DFT-LDA predicts that Ni₈CoFe₃ [#10] (+3% (010) biaxial strain, out-of-plane dimension fixed) has an electronic density of states near the Fermi level (within about 0.4 eV) of 0.901 states/eV per atom, a degree of spin polarisation around EF of -52.01 %, a maximum local spin moment of 2.779 Bohr magnetons, an elastic strain energy of 28.72 meV/atom and an average in-plane stress (tensile positive) of 13.85 GPa.
GGA-PBEsol predicts that NiMn [#38] (+3% strain along the [010] axis, no transverse cell relaxation) (remark: doubtful: the average over energy may be far from the value at the Fermi level itself, and can even change the other way) has an electronic density of states near the Fermi level (within about 0.4 eV) of 1.239 states/eV per atom.
GGA-PBE predicts that ReNbS₂Te₂ [#6] has an electronic density of states near the Fermi level (within about 0.4 eV) of 0.450 states/eV per atom.
GGA-PBEsol predicts that ZnMnPI [#8] (+2.25% (010) biaxial strain) has an electronic density of states near the Fermi level (within about 0.4 eV) of 0.194 states/eV per atom and a maximum local spin moment of 4.003 Bohr magnetons.
GGA-PBEsol predicts that CrHfCN [Pm] (on the lattice of CrTiCN) has an electronic density of states near the Fermi level (within about 0.4 eV) of 0.353 states/eV per atom and a maximum local spin moment of 1.521 Bohr magnetons.
DFT-LDA gives Ni₄Co₃Ge₄ [#156] (+0.5% (11-20) biaxial strain) an electronic density of states near the Fermi level (within about 0.4 eV) of 0.846 states/eV per atom.
optB88-vdW gives AlV₄Te₈ [#216] (cell parameters taken from Nb₄AlTe₈) (remark: doubtful) an electronic density of states near the Fermi level (within about 0.4 eV) of 0.432 states/eV per atom and a degree of spin polarisation around EF of 80.34 %.
GGA-PBEsol predicts that Si₂CGe [#8] (+2% (001) biaxial strain) has an electronic density of states near the Fermi level (within about 0.4 eV) of 0.111 states/eV per atom and an average in-plane stress (tensile positive) of 4.402 GPa.
DFT-LDA predicts that MoWSn₂S₈ [#25] (-3% [100] uniaxial strain) has an electronic density of states near the Fermi level (within about 0.4 eV) of 0.369 states/eV per atom.
r²SCAN predicts that Hf3CN2 [Cmcm] has an electronic density of states near the Fermi level (within about 0.4 eV) of 0.228 states/eV per atom and a configurational energy (I4/mmm ordering taken as zero) of -4.962 meV/atom.
r²SCAN gives PbCdZnO₃ [#99] an electronic density of states near the Fermi level (within about 0.4 eV) of 0.042 states/eV per atom.
GGA-PBE predicts that HfSn3S4O4 [Cmmm] has an electronic density of states near the Fermi level (within about 0.4 eV) of 0.128 states/eV per atom.
r2SCAN+D3(BJ) predicts that Hf₄S₅SeTe₂ [#156] (P = 2 GPa) has an electronic density of states near the Fermi level (within about 0.4 eV) of 0.296 states/eV per atom.
r²SCAN gives Al₂Cu₆Nb₃Ti [#164] (cell parameters taken from TiNb₃Ru₆Al₂) an electronic density of states near the Fermi level (within about 0.4 eV) of 0.683 states/eV per atom.
vdW-DF-cx predicts that WNb₂CN₂ [#44] has an electronic density of states near the Fermi level (within about 0.4 eV) of 0.136 states/eV per atom.
GGA-PBEsol predicts that Ni₃Co₄VSi₄ [#6] has an electronic density of states near the Fermi level (within about 0.4 eV) of 0.818 states/eV per atom.